DFT results

Q: What does PBEsol at r²SCAN's lattice give for B on Si's site next to N on C's site in 4H-SiC (P63mc) (4H polytype, charge 0, C3v symmetry)?
A: The average B–C bond length over 3 bonds to the defect B is 1.660 Å and the average N–Si bond length over 3 bonds to the defect N is 1.818 Å.

Q: What does DFT (r2SCAN) give for the B–Al complex (B_C–Al_C) in C (Fd-3m, No. 227) (0 charge state, C_3v configuration)?
A: The average B–C bond length over 3 bonds to the defect B is 1.519 Å and the total magnetic moment (spin contribution) is 0 μ_B.